With DFT-PBEsol, we obtain for the N_Ge-Hᵢ associate in germanium (at the measured lattice, charge 0, C3v symmetry, local vibrational mode: the 3rd highest of 4) a harmonic wavenumber for a supercell of 64 lattice sites with single-k-point sampling of 413 1/cm.